The (1 1 0) surface of Ca3Y (P4/nmm, tetragonal) (8.0 Å film) was studied in HSE06, where its DOS near E_F (about ±0.2 eV) equals 0.883 states/eV per atom.

Within HSE06, Ac2La4O8IBr (I4/mmm) is found to have a heat of formation of -3.39 eV atom⁻¹.